compound, symmetry, case, functional, density of states within about 0.4 eV of the Fermi level [states/eV per atom]
Ir3Cu, C2/m, "neutral Ir vacancy (next to 3 Cu and 9 Ir), 36-atom cell", HISS, 0.494